When Ca2Si2S3Te3 [C2/m] is calculated with LDA, the lowest optical phonon at the zone centre (negative if imaginary) is -96.51 cm⁻¹.
When Mg3CdZn2S6 [Pm, No. 6] is calculated with mBJ, the electron effective mass is 0.30 electron masses.